DFT results

## AgCoF4 (space group No. 10), Zn atom occupying a Co lattice site (Zn_{Co}), 1 out of 4
vdW-DF-cx results
net spin moment of the cell: 3.044 μB
largest spin moment on one atom: 2.940 μB

## YLuZr2Co2Ni2Al2 (space group No. 25)
DFT-PBEsol results
volume: 16.5 Å³/atom

## Zr2CuGe4 (space group Cmcm)
r2SCAN+D3(BJ)+SOC results
density of states within about 0.4 eV of the Fermi level: 0.276 states/eV per atom

## Pt2In3 (space group P-3m1), Au substituting for In (11-fold site), 1 in 18
DFT (r2SCAN) results
remark: doubtful
substitution energy: 0.74 eV

## Au3Cu (space group Pm-3m), Pt substituting for Au, 1 in 24
hybrid DFT (HSE06) results
remark: doubtful: it includes the strain energy of another functional's geometry
substitution energy: -0.32 eV

## PdNiSn4 (010) (space group No. 14), 3.5 Å slab
DFT-PBEsol results
surface energy: 0.86 J/m2

## Y2PtCu4Ga3 (space group No. 115)
hybrid DFT (HSE06) results
density of states within about 0.4 eV of the Fermi level: 0.431 states/eV per atom

## LaAg2AlIn (space group P4/mmm)
optB86b-vdW results
remark: doubtful: it includes the strain energy of another functional's geometry
formation energy: -0.33 eV/atom

## Ta14AuS2 (space group No. 148)
DFT (r2SCAN) results
lattice constant a: 7.438 Å
lattice constant c: 18.39 Å

## α′-Ag3In, vanadium atom occupying an Ag lattice site, 1 out of 24
hybrid DFT (HSE06) results
density of states within about 0.4 eV of the Fermi level: 0.309 states/eV per atom
spin polarisation near the Fermi level: 4.76 %
net spin moment of the cell: 2.967 μB
largest spin moment on one atom: 3.011 μB

## Sc2Zr3N4 (space group P-3m1), (10-10) surface, 11.1 Å film
hybrid DFT (HSE06) results
density of states within about 0.2 eV of the Fermi level: 0.295 states/eV per atom

## BeHgS2 (100) (space group No. 31), 7.4 Å slab
DFT (LDA) results
remark: doubtful: it includes the strain energy of another functional's geometry
surface energy: 0.55 J/m2